aqueous [Zr(C3H2O4)2(H2O)4], square antiprismatic, singlet, ligand bound by 4 carboxyl O; ligand, in any protonation state: malonate
functional: B3LYP-D4/C-PCM with no outer waters
minimum Zr–O_carboxyl bond distance: 2.105 Å
length of the longest zirconium–carboxyl oxygen bond: 2.137 Å
shortest Zr–OH2 bond length: 2.304 Å
maximum Zr–O(water) bond length: 2.359 Å